First-principles data

At the PBEsol ΔSCF on r2SCAN+rVV10 geometries level, a surface Ti atom (bonded to 5 N, and to F of the adsorbate; 0.1 Å below the adsorbate-free surface's top heavy atom; one of 4 alike) beside intact adsorbed HfF4 on clean TiN(100) (adsorption density 0.86 nm⁻²) (remark: its lab check passed, but had no case like this; its calibration, in a metal, may not carry over) shows a Ti 2p3/2 binding energy (referenced to the Fermi level, calibrated to one measured line) of 454.81 eV. At the r2SCAN+rVV10 level, the reaction Sn (adatom) + In (top layer) → Sn (top layer) + In (adatom) (an adatom's exchange into the top layer) on clean (110) face of InAs (surface cell area 1.57 nm²) (remark: not checked against measurements) shows a forward activation energy of 0.86 eV and a barrier for the reverse reaction of 1.29 eV. At the RPBE-D3//r2SCAN+rVV10 level, NMe3 adsorbed on hydroxylated monoclinic ZrO2(-111), with 4.5 bridging OH per nm² (intact molecule, surface coverage 0.75 nm^-2) (remark: not checked against measurements) shows an E_ads (negative for stable adsorption) of -1.02 eV. At the LAK + Boltzmann transport level, thin melt-and-quench TaN overlayer on the (110) surface of bcc Mo (surface cell of 112 Å², layer of 45 atoms/nm², ensemble average over 2 samples) (remark: the same calculation in r2SCAN missed its lab check; a learned potential made the layer) shows a diffusivity of surface scattering, 1 - p (0 if perfectly specular) of 0.738, a direction-averaged (ρ − ρ_bulk)·d per surface of a thick film of 8.03 μΩ cm nm, a thickness-normalised excess resistivity Δρ·d for one surface of a thick film, current in the [001] direction of 9.46 μΩ cm nm and a thickness-normalised excess resistivity Δρ·d for one surface of a thick film, current in the [1-10] direction of 6.60 μΩ cm nm.